Formula  Symmetry  System  Functional  Remark  Result
Ti3S (titanium sulfide)  #63  (0 1 0) facet, film 9.2 angstroms in thickness  WC  -  vacuum work function 3.43 eV
CsZnInCl6 (cesium zinc indium chloride)  #149  (11-20) facet, film 12.9 angstroms in thickness  LDA  doubtful: it includes the strain energy of another functional's geometry  surface formation energy 0.19 J/m²
Ta2NiGe (tantalum nickel germanide)  #11  -  HISS+SOC  -  calculated band gap 0.00 eV
Mg-Pd-In compound MgPd3In3  #166  Pb-for-In substitution, on 1 of 12 sublattice sites  r2SCAN  -  electronic DOS in a window of about ±0.4 eV centered on the Fermi energy 0.391 states/eV per atom